Simulation summary

| compound | symmetry | theory | mean atomic volume [Å^3/atom] |
|---|---|---|---|
| monoclinic Sn2TiS2TeSe3 | Cm | r2SCAN+D3(BJ) | 25 |
| monoclinic MoVS3Se | Cm | rev-vdW-DF2 | 18 |
| YGe2TaO8 | I-4m2 | GGA-PBEsol | 12 |
| orthorhombic CuCoMgO3 | Pmn21 | r²SCAN | 10 |
| monoclinic CoSc2SiGe | C2/m | GGA-PBEsol | 16 |
| rhombohedral AuCsF6 | R-3m | r²SCAN | 19 |
| monoclinic PbSn2Sr3Ba3Ge3 | C2 | r²SCAN | 35 |
| tetragonal Mn2TaTi3 | P4/mmm | GGA-PBEsol | 14 |